Crystal, Space group, System, Functional, Density of states within about 0.4 eV of the Fermi energy [states/eV per atom], Total energy with respect to the C2/m configuration with 33% unlike-atom pairs [meV/atom]
HfMo2N3, C2/m, C2/m order with 50% unlike pairs, GGA-PBEsol, 0.298, -29.94